First-principles data

We ran derived from HSE06, and from the study of a defect (r2SCAN+rVV10, against HSE06's band edges) on gallium incorporated on the germanium sublattice in trigonal Sc₂Ge₃Br₆Cl₆ in P3̄1m and found that its energy separation between the dopant's acceptor level and the closer band edge is 1.35 eV.
When sodium incorporated on the strontium sublattice in tetragonal Sr₂GeO₄ in I4/mmm is calculated with derived from HSE06, and from the study of a defect (r2SCAN, against HSE06's band edges, with one trapped carrier's self-interaction removed), the energy separation between the dopant's acceptor level and the closer band edge is 0.84 eV.
We ran derived from HSE06, and from the study of a defect (r2SCAN+rVV10, against HSE06's band edges, with one trapped carrier's self-interaction removed) on zinc incorporated on the indium sublattice in orthorhombic InOF in Pmmn and found that its energy separation between the dopant's acceptor level and the closer band edge is 1.42 eV.
We ran derived from HSE06, and from the study of a defect (r2SCAN, against HSE06's band edges, with one trapped carrier's self-interaction removed) on Ca on La's site in La6TeO12 in R-3 and found that its energy separation between the dopant's acceptor level and the closer band edge is 1.09 eV.